ordered Sn0.4Ge0.3Si0.3 (No. 44), uniaxial strain ∥ [001]: +1.5%, transverse dimensions constant; PBE; density of states within about 0.2 eV of the Fermi level 0.088 states/eV per atom; energy relative to the unstrained cell 1.525 meV/atom; uniaxial stress, positive in tension 1.257 GPa
VMnC (No. 119); PET-OMat-S (machine-learned potential) (remark: without LO-TO splitting); top optical phonon 755 cm-1
Hg7SSe6 (No. 44); MACE-MPA-0 (machine-learned potential); energy of formation -0.20 eV/atom
Ti3Nb2N5 (No. 166); PET-OMat-S (machine-learned potential); energy of formation -1.44 eV/atom